Computed values

LaIr2Al2 [I4/mmm, No. 139] was studied in HSE06, where its computed energy band gap equals 0.0 eV.

SiH4 [C2/c, No. 15] was studied in PBEsol+D3(BJ), where its median optical transition energy equals 7.718 eV.

Within DD-RSH-CAM, MgMoN2 [P63/mmc] (+1.5% shear strain between [11-20] and [0001]) is found to have a computed direct gap Eg,dir of 2.496 eV and a median optical transition energy of 6.002 eV.

SrCd6ZnAg3 [Amm2, No. 38] (P = 4 GPa) was studied in HSEsol+SOC, where its N(E) within ~0.4 eV of EF equals 0.344 states/eV per atom.

Within PBEsol, dhcp Al [P63/mmc] (+0.75% biaxial strain in the (0001) plane) is found to have a N(E) within ~0.2 eV of EF of 0.399 states/eV per atom, an avg. Fermi velocity vF of 12.96 10⁵ m/s, a strain energy of 1.113 meV atom⁻¹ and an average of the two in-plane principal stresses (tension taken as positive) of 1.314 GPa.

CaTiF6 [R-3, No. 148] was studied in r2SCAN, where its median optical transition energy equals 9.776 eV.

Within r2SCAN, Ir4Cu5Al3 [P3m1, No. 156] is found to have a crystal density of 12.27 g/cc, a mean NN distance of 2.502 Å, a lattice constant a of 4.214 Å, a cell parameter along the c axis of 10.27 Å and an average Ir-site bond length (first coordination sphere) of 2.737 Å.

Within GW (G0W0 from r2SCAN), Cu4Zr2Te5S [Cm] (+1.5% biaxial strain in the (001) plane) is found to have a computed direct gap Eg,dir of 0.879 eV.

FeGe2SeTe2 [Immm, No. 71] was studied in r2SCAN (remark: not the ground state), where its N(E) within ~0.2 eV of EF equals 0.939 states/eV per atom, its spin polarisation of the electronic states near the Fermi level equals -91.03 % and its max. atomic spin moment ms equals 3.400 μB.

LaCoNiGa5 [C2/c] was studied in PBEsol, where its N(E) within ~0.4 eV of EF equals 0.417 states/eV per atom, its max. Γ phonon freq. (computed cell) equals 333.8 1/cm and its energy relative to the Imm2 ordering equals -0.909 meV atom⁻¹.

Within v2-sregTM, Ca4Ni4Ga [C2/m, No. 12] is found to have a N(E) within ~0.2 eV of EF of 0.541 states/eV per atom.

Within PBEsol, Cs2Sr2PAs [P4mm, No. 99] is found to have a bulk modulus of 20 GPa.